compound	symmetry	functional	result	measured
tetragonal Cs3Sn2I7	I4/mmm	r²SCAN+rVV10	density 4.29 g/cm³; energy above competing phases 27 meV/atom; cohesive energy 2.76 eV/atom	-
PtSbTe	P213	r2SCAN meta-GGA	density 10.26 g/cm³; energy above competing phases 51 meV/atom; cohesive energy 3.93 eV/atom; states at Fermi level 0.43 per eV per atom	-
CuInSeS	I212121	r²SCAN+rVV10	density 5.34 g/cm³; energy above competing phases 4 meV/atom; cohesive energy 3.72 eV/atom	-
tetragonal Sc4SbTe4	I4/m	r²SCAN+rVV10	density 5.43 g/cm³; energy above competing phases 79 meV/atom; cohesive energy 4.58 eV/atom; states at Fermi level 0.33 per eV per atom	-
monoclinic Ca2Cu2HfS5	C2/m	r²SCAN+rVV10	density 4.79 g/cm³; energy above competing phases 7 meV/atom; cohesive energy 5.08 eV/atom	-
La2BiO2	I4/mmm	r²SCAN+rVV10	density 7.39 g/cm³; energy above competing phases -104 meV/atom; cohesive energy 6.30 eV/atom; states at Fermi level 0.15 per eV per atom	-
orthorhombic Mn2CoGe	Imm2	r2SCAN meta-GGA	density 7.63 g/cm³; energy above competing phases 92 meV/atom; cohesive energy 3.89 eV/atom; states at Fermi level 0.56 per eV per atom	-
monoclinic Sc2GeO5	C2/c	r2SCAN meta-GGA	density 3.97 g/cm³; energy above competing phases -7 meV/atom; cohesive energy 6.39 eV/atom	-
trigonal Mg2Ga2Te5	P-3m1	rev-vdW-DF2	density 5.05 g/cm³; energy above competing phases 23 meV/atom; states at Fermi level 0.01 per eV per atom	-
Cu2CdSiTeS3	Pmn21	r2SCAN meta-GGA	density 4.84 g/cm³; energy above competing phases 64 meV/atom; cohesive energy 3.58 eV/atom	-
monoclinic YInS3	P2_1/m	r²SCAN+rVV10	density 3.65 g/cm³; energy above competing phases 80 meV/atom; cohesive energy 4.76 eV/atom	-
gahnite (ZnAl2O4)	-	r2SCAN meta-GGA	density 4.62 g/cm³; energy above competing phases -66 meV/atom; cohesive energy 5.76 eV/atom	density = 4.55 g/cm³ (gahnite)
orthorhombic Rb2CuTaTe4	Fddd	r²SCAN+rVV10	density 5.33 g/cm³; energy above competing phases 7 meV/atom; cohesive energy 3.76 eV/atom	-
triclinic ZnFe2V3O11	P-1	r²SCAN+U	density 4.03 g/cm³; energy above competing phases 18 meV/atom	-
PTeS3	P21/m	r²SCAN+rVV10	density 3.58 g/cm³; energy above competing phases 220 meV/atom; cohesive energy 2.99 eV/atom; states at Fermi level 0.19 per eV per atom	-
orthorhombic Sc4MgIn3	Pmma	r²SCAN+rVV10	density 5.15 g/cm³; energy above competing phases 24 meV/atom; cohesive energy 3.78 eV/atom; states at Fermi level 0.48 per eV per atom	-
trigonal InSn2Te3	P-3m1	r²SCAN+rVV10	density 6.59 g/cm³; energy above competing phases 28 meV/atom; cohesive energy 3.16 eV/atom; states at Fermi level 0.336 per eV per atom	-
orthorhombic Mg2CdZnS4	Pmn2_1	r2SCAN meta-GGA	density 3.27 g/cm³; energy above competing phases 18 meV/atom; cohesive energy 3.49 eV/atom	-
orthorhombic Sr2SnO4	Cmce	r2SCAN meta-GGA	density 5.71 g/cm³; energy above competing phases -10 meV/atom; cohesive energy 5.24 eV/atom	-
SrIn2P2	P63/mmc	r²SCAN+rVV10	density 4.83 g/cm³; energy above competing phases -72 meV/atom; cohesive energy 3.65 eV/atom	-
Ho2V2C3	C2/m	r2SCAN meta-GGA	density 7.96 g/cm³; energy above competing phases 21 meV/atom; states at Fermi level 0.41 per eV per atom	-
rhombohedral CdSn2As2	R-3m	r2SCAN meta-GGA	density 6.72 g/cm³; energy above competing phases 79 meV/atom; cohesive energy 2.75 eV/atom; states at Fermi level 0.26 per eV per atom	-
rhombohedral As2Te2S	R-3m	r²SCAN+rVV10	density 5.66 g/cm³; energy above competing phases 31 meV/atom; cohesive energy 2.88 eV/atom	-
tetragonal Ca5Pt3	I4/mcm	r2SCAN meta-GGA	density 6.75 g/cm³; energy above competing phases 33 meV/atom; cohesive energy 4.28 eV/atom; states at Fermi level 0.30 per eV per atom	-